DFT results

## Au5Cd8 (I-43m), neutral Au vacancy (12-fold site), 26-atom cell
PBE results
remark: doubtful
density of states N(E) averaged over approximately EF ± 0.4 eV: 0.298 states/eV per atom

## CsLiTeO4 (I-4), (100) surface, 6.0 Å film
PBE results
conduction band minimum below the vacuum level: 2.74 eV

## MgCaO₂ (R3̄m, No. 166), neutral oxygen interstitial, 28-atom cell
PBEsol0 results
computed largest gap near EF: 6.721 eV
computed energy gap between occupied and unoccupied states: 6.721 eV

## PbTe, (010) film, about 8 Å thick
HSEsol results
conduction band minimum below the vacuum level: 4.12 eV

## MoPBr (P6₃mc, No. 186), free-standing 2D crystal, 1 layer
PET-MAD-S 1.6+D3(BJ) (machine-learned potential) results
cleaving energy: 0.56 J m⁻²

## NiBiP (Pca2₁, No. 29), (1 0 0) slab, 12.0 Å film
PBE results
vacuum work function: 4.08 eV

## Ga₃Se₂S (Cm, No. 8), free-standing 2D crystal, 1 layer
HSE06@PBE results
VBM depth below vacuum: 6.43 eV

## MoReS₄ (Pmma, No. 51), free-standing 2D crystal, 1 layer
PBE+D3(BJ) results
vacuum work function: 4.47 eV

## Zn2STe (R3m)
HSE06@PBE results
computed bandgap energy: 1.14 eV
observed: ZnS0.5Te0.5 (alloy): band gap = 2.36 eV

## Ga₄Al₂PAs₅ (P3m1, No. 156), substitutional indium impurity at the gallium site (site 4 of 4), 1 in 12
PBE results
computed largest gap near EF: 0.708 eV
computed energy gap between occupied and unoccupied states: 0.708 eV

## InGaBAs₃ (P3m1, No. 156), (112̄0) slab, 5.9 Å film
PBE results
surface energy: 0.32 J m⁻²

## K3TaO8 (I-42m)
HSE06 results
computed largest gap near EF: 5.460 eV
computed energy gap between occupied and unoccupied states: 5.460 eV